At the HSE06 level, RbPb2Cl5 (space group P2_1/c, no. 14) shows a theoretical direct gap E_g^dir of 4.76 eV. In experiments on it, the band gap is 4.83 eV (monoclinic).
According to MS2, jamesonite (Pb4FeSb6S14) has a theoretical direct gap E_g^dir of 0.84 eV.